First-principles data

- Cs<sub>2</sub>ZnCl<sub>4</sub>F [P4/mmm]: r2SCAN density of states within about 0.4 eV of the Fermi energy 1.594 states/eV per atom
- Au<sub>4</sub>Cu [C2/m], neutral H<sub>i</sub>, 30-atom cell: HSE06 density of states within about 0.4 eV of the Fermi energy 0.222 states/eV per atom
- SrAuSi [P6<sub>3</sub>/mmc]: r2SCAN (remark: doubtful) density of states within about 0.4 eV of the Fermi energy 0.548 states/eV per atom
- InHf5N4 [C2/m]: optB88-vdW density of states within about 0.4 eV of the Fermi energy 0.532 states/eV per atom
- YRu<sub>6</sub>P<sub>4</sub> [P-6m2], neutral P<sub>Ru</sub> (11-fold site), 33-atom cell: LAK density of states within about 0.4 eV of the Fermi energy 0.351 states/eV per atom
- Pd5SnTe2, sheet: r2SCAN+D3(BJ) density of states within about 0.4 eV of the Fermi energy 0.416 states/eV per atom
- Pd<sub>5</sub>ZnP [P4/mmm], S<sub>P</sub>, 1 in 4: r2SCAN density of states within about 0.4 eV of the Fermi energy 0.356 states/eV per atom
- Pt<sub>2</sub>B [P6<sub>3</sub>/mmc]: HSE12s+SOC density of states within about 0.4 eV of the Fermi energy 0.394 states/eV per atom
- Y<sub>2</sub>AgNi<sub>3</sub>Ge<sub>4</sub> [C222]: HSE06 density of states within about 0.4 eV of the Fermi energy 0.331 states/eV per atom
- Co<sub>2</sub>Ni<sub>3</sub>Cu<sub>2</sub> [I4mm], neutral V<sub>Cu</sub> (next to 8 Cu and 4 Ni), 35-atom cell: BEEF-vdW density of states within about 0.4 eV of the Fermi energy 1.013 states/eV per atom, spin polarization P close to the Fermi level -64.48 %, cell spin magnetic moment 25.27 Bohr magnetons, max. atomic spin moment m<sub>s</sub> 1.716 Bohr magnetons
- Ir2BiO6 [P-31m]: r2SCAN (remark: not the ground state) density of states within about 0.4 eV of the Fermi energy 0.468 states/eV per atom, spin polarization P close to the Fermi level -42.26 %, max. atomic spin moment m<sub>s</sub> 0.591 Bohr magnetons
- Pt2AuCu5 [I4/mmm], neutral Pt vacancy, 32-atom cell: r2SCAN+SOC density of states within about 0.4 eV of the Fermi energy 0.388 states/eV per atom
- NiNbGe<sub>2</sub> [P4/nmm], neutral Ni<sub>i</sub>, 32-atom cell: HSE06 density of states within about 0.4 eV of the Fermi energy 0.263 states/eV per atom, spin polarization P close to the Fermi level -21.32 %, max. atomic spin moment m<sub>s</sub> 0.622 Bohr magnetons
- Cr<sub>2</sub>Pd<sub>3</sub>Pt<sub>5</sub> [Pm]: LDA (remark: not the ground state) density of states within about 0.4 eV of the Fermi energy 1.201 states/eV per atom, max. atomic spin moment m<sub>s</sub> 0.002 Bohr magnetons
- ZrTi<sub>2</sub>Fe<sub>3</sub> [P4/mmm], Cu<sub>Fe</sub> (next to 6 Fe, 4 Ti and 4 Zr), 1 in 12: LDA density of states within about 0.4 eV of the Fermi energy 0.668 states/eV per atom
- Au<sub>5</sub>Ag<sub>4</sub>In<sub>3</sub> [Cm]: v2-sregTM (remark: doubtful) density of states within about 0.4 eV of the Fermi energy 0.265 states/eV per atom
- Ti<sub>3</sub>NbZn<sub>8</sub> [P3m1], Ni<sub>Zn</sub> (site 1 of 4), 1 in 24: PBEsol density of states within about 0.4 eV of the Fermi energy 0.837 states/eV per atom, spin polarization P close to the Fermi level -5.81 %, cell spin magnetic moment 9.219 Bohr magnetons, max. atomic spin moment m<sub>s</sub> 0.947 Bohr magnetons
- ZrNi<sub>4</sub>In [F-43m], Co<sub>Ni</sub>, 1 in 16: PBEsol density of states within about 0.4 eV of the Fermi energy 0.856 states/eV per atom
- Cr3Si-type Nb<sub>3</sub>Rh, W<sub>Nb</sub>, 1 in 24: HSE03 density of states within about 0.4 eV of the Fermi energy 0.673 states/eV per atom
- Mo2GaC MAX phase [P63/mmc], B substituting for C, 1 in 8: PBEsol density of states within about 0.4 eV of the Fermi energy 0.568 states/eV per atom
- Pt5Ni3Cu8 [C2/m], Au substituting for Pt (site 1 of 3), 1 in 15: optB88-vdW density of states within about 0.4 eV of the Fermi energy 0.746 states/eV per atom
- CaCu<sub>2</sub>P<sub>2</sub> [P4/nmm]: rVV10 density of states within about 0.4 eV of the Fermi energy 0.311 states/eV per atom
- Zr<sub>2</sub>TaRh [P4/mmm], neutral Rh<sub>Zr</sub>, 32-atom cell: HSE06 density of states within about 0.4 eV of the Fermi energy 0.625 states/eV per atom
- Sr2TiGaO6 [Fm-3m], neutral O interstitial, 30-atom cell: HSE12s (remark: doubtful: the average over energy may be far from the value at the Fermi level itself, and can even change the other way) density of states within about 0.4 eV of the Fermi energy 0.271 states/eV per atom
- Y<sub>2</sub>Ir<sub>4</sub>CuP<sub>3</sub> [P-4m2], neutral V<sub>Y</sub>, 40-atom cell: HSE06 density of states within about 0.4 eV of the Fermi energy 0.226 states/eV per atom
- Ti3InN [C2/m], Pb substituting for In, 1 in 6: OFR2 density of states within about 0.4 eV of the Fermi energy 0.668 states/eV per atom
- rock-salt scandium nitride [Fm-3m], neutral N<sub>i</sub>, 32-atom cell: rev-vdW-DF2 (remark: doubtful: a missing or small moment may come from starting with too little spin, or none) density of states within about 0.4 eV of the Fermi energy 0.161 states/eV per atom
- TiPdZn<sub>2</sub> [F-43m], neutral Pd<sub>Zn</sub> (next to 4 Pd and 4 Zn), 32-atom cell: LDA density of states within about 0.4 eV of the Fermi energy 0.570 states/eV per atom
- CoPdAu2In [P3m1]: r2SCAN density of states within about 0.4 eV of the Fermi energy 0.464 states/eV per atom, max. atomic spin moment m<sub>s</sub> 2.144 Bohr magnetons
- ordered Hf<sub>0.5</sub>Zr<sub>0.5</sub>Ga [C2]: LDA density of states within about 0.4 eV of the Fermi energy 0.600 states/eV per atom
- SrZn2Al6 [P4/mmm], neutral Sr vacancy, 36-atom cell: AM05 density of states within about 0.4 eV of the Fermi energy 0.423 states/eV per atom
- K<sub>2</sub>BaTa<sub>3</sub>O<sub>9</sub> [P-3m1], neutral Ba<sub>i</sub>, 30-atom cell: rVV10 density of states within about 0.4 eV of the Fermi energy 0.193 states/eV per atom